Computed values

S-decorated V_O near the interface between the (100) face of orthorhombic Hf0.5Zr0.5O2 and amorphous SiO2, 0.7 Å into the orthorhombic Hf0.5Zr0.5O2 from interface 1
functional: HSE06
remark: one site in one model; not checked against measurements
detachment energy of sulfur as a free atom, with the charge state staying at +1: 2.23 eV
detachment energy of sulfur as a free atom, with the charge state staying at 0: 5.04 eV
binding energy (positive if bound) relative to a free S atom (Fermi level at the CBM of orthorhombic Hf0.5Zr0.5O2): 5.04 eV

an O vacancy with added S near the interface of amorphous SiO2 on amorphous InGaZnO4, 3.3 Å into the amorphous InGaZnO4 from interface 1
functional: HSE06
remark: one site in one model; includes a wider rearrangement of the stack; a lower structure may be missing; not checked against measurements
detachment energy of sulfur as a free atom, with the charge state staying at +2: 1.48 eV
binding energy with respect to atomic S (positive = exothermic binding) at E_F = E_C of amorphous InGaZnO4: 2.82 eV